We ran r2SCAN+rVV10, with PBEsol's ε∞ on BiGdTe3 (space group R3m) and found that its max. Gamma-point phonon frequency (incl. LO/TO splitting) is 159 cm-1. When Bi2FeZr6 (space group P-62m) is calculated with DFT-r2SCAN, the heat of formation is -0.3 eV atom⁻¹. We ran DFT-r2SCAN on Zr4MoNi (space group F-43m) and found that its theoretical density is 7.23 g/cc, its energy above the lowest-energy combination of other phases is -1 meV atom⁻¹, its E_coh is 5.70 eV atom⁻¹ and its DOS at EF is 0.80 per eV per atom. We ran r2SCAN+rVV10 on Mg2Sc3Tc (space group P-3m1) and found that its atomic volume is 20 Å³/atom.